Calculated properties

1. surface dissociation step NH3* + * → NH2* + H* on Al/Ir-terminated IrAl(110): RPBE//rev-vdW-DF2 (remark: not checked against measurements) ΔE of reaction with adsorbates at infinite separation -0.05 eV
2. amorphous 10:1:1 indium-gallium-zinc oxide, Zn atom (bonded to 4 O at 1.93 to 2.01 Å), pristine, quenched model 4: DFT-r2SCAN (remark: such values missed their lab check; a learned potential made the glass) ⁶⁷Zn quadrupole coupling constant (C_Q) 25.8 MHz, quadrupole asymmetry parameter η 0.52
3. gaseous InCl3(PH3), name: trichloro(phosphine)indium: PBE0-D3(BJ)//ωB97X-D3(BJ) (remark: not checked against measurements; DFT may falsely share the charge between the ion's pieces) IE_ad (cation made up of loosely associated fragments) 9.51 eV
4. NH2/NH-terminated amorphous Si3N4 (4.3 NH2/nm², 4.3 NH/nm²), reaction N-H* + Ru(EtCp)(NC4H4) → N-Ru(EtCp)* + pyrrole (Ru(EtCp)(NC4H4) = (ethylcyclopentadienyl)(pyrrolyl)ruthenium) at a full inhibitor layer of acetic acid (bound by AcOH + NH2* → C2H3O2* + NH3; 4.3 per nm²), cell footprint 1.16 nm², gas pressure set to 10 Pa: transition-state theory on ωB97M-V//r2SCAN+rVV10 (remark: not checked against measurements; its edge-sharing tetrahedra may be unusually reactive; one patch of a glass that a learned potential made; the slab has a lower form; with estimated vibrations) log₁₀ of the net reaction rate per surface site (s⁻¹) at 150 °C, side reactions ignored -20.4, log₁₀ of the net reaction rate per surface site (s⁻¹) at 250 °C, side reactions ignored -16.1, log₁₀ of the net reaction rate per surface site (s⁻¹) at 350 °C, side reactions ignored -13.7
5. clean cobalt (0001) surface, reaction Ru(dmbd)(CO)3 → Ru(dmbd)(CO)2* + CO* (Ru(dmbd)(CO)3 = tricarbonyl(2,3-dimethylbutadiene)ruthenium), 0.84 nm² supercell: r2SCAN+rVV10 dTS(Ru–C) of the bond cleaved in the reaction 2.33 angstrom, lower bound on the imaginary frequency along the reaction coordinate at the transition state 43 cm^-1
6. amorphous Al2O3 with 7.2 OH per nm², pivalic acid adsorbed, 1.11 nm² cell: r2SCAN+rVV10 (remark: includes a surface proton's move; one patch of a glass that a learned potential made; the slab has a lower form) Δμ per cell on adsorption (positive for positive end outward) 0.39 e Å, shift in the adsorption energy due to zero-point vibrations 0.01 eV, adsorption entropy ΔS_ads at 250 °C and 1 bar, harmonic approximation -199 J/(mol K)
7. calcium- and zirconium-codoped wurtzite GaN, with 8.33% and 8.33% of cation sites occupied, respectively, (0001) film, -2% epitaxial strain, one Ga40Ca4Zr4N48 SQS supercell: r2SCAN+rVV10 volumetric mass density 5.862 g/cm^3, effective frequency of polar phonons polarised perpendicular to c 544 cm^-1, c-axis effective polar phonon wavenumber 493 cm^-1
8. amorphous 2:1:1 indium-gallium-zinc oxide, O atom (bonded to 2 In, 1 Ga and 1 Zn; 3.21 Å from the defect) at an O vacancy holding one H (charge -1; as H on metal; the missing O was bonded to 1 In and 2 Ga; nearest metals Ga at 1.8 Å, In at 2.1 Å, Ga at 2.7 Å, In at 3.2 Å and Zn at 3.3 Å): HSE06 on r2SCAN geometries (remark: such values missed their lab check; a learned potential made the glass; it may ionize in a larger cell; metals trap two of the electrons, and in HSE06 such forms are almost never as stable as charge +1; includes a lasting rearrangement of the glass) ¹⁷O C_Q -2.60 MHz
9. gaseous WH3⁺, quintet, rearranged, cation of: tungsten trihydride: B2GP-PLYP-D3(BJ)//ωB97X-D3(BJ) (remark: a ground state's spin is unsure) quintet-to-triplet electronic energy change 0.16 eV
10. Y-doped wurtzite Al0.75Sc0.25N with Y on 8.33% of cation sites, (0001) film, +1% biaxial strain, Al32Sc12Y4N48 SQS cell, homogeneous polarization switching via the h-BN-like structure: DFT-r2SCAN Ps along c (ΔP/2) 103.0 μC/cm²
11. adsorbate-free Cu(111), Br atom (in BBr2; bonded to B, and to Cu of the surface) of reacted BBr3 (split into BBr2 (on Cu) and Br (on Cu)), surface coverage 1.14 nm⁻²: r2SCAN ΔSCF on r2SCAN+rVV10 geometries (remark: its lab check passed, but had no case like this; other products may be lower) Br 3d5/2 core-level binding energy relative to EF (calibrated against one experimental peak) 69.26 eV
12. gas-phase reaction In(NEtMe)3 → In(NEtMe)2 + NEtMe: r2SCAN-D4//PBE0-D3(BJ) (remark: not checked against measurements) bond-breaking enthalpy at 298 K 184.5 kJ/mol